Within PBEsol on HSE06 geometries, vanadium (V, which isn't a vacancy) on Si's site next to interstitial C in 4H-SiC [P63mc] (4H polytype, charge +2, spin 1/2, on the quasi-cubic site of Si, about Cs symmetry, nucleus: Si with 4 C at 1.87 to 1.90 Å, 4.09 Å from the atom with the most spin, mean of 2 alike) (remark: the isotropic part lacks core polarization) is found to have an isotropic ²⁹Si hyperfine coupling a of -12.2 MHz and an axial ²⁹Si hyperfine coupling b (A∥ = a + 2b) of -2.36 MHz.